Formula & Space group & Theory & Remark & Mixing enthalpy with respect to I4̄m2 MgHg₂Te₃ and I4̄m2 MgCd₂Te₃ [meV per atom] \\
\hline
monoclinic Mg₂CdHg₃Te₆ & C2 & LAK & doubtful: it includes the strain energy of another functional's geometry & 1.385 \\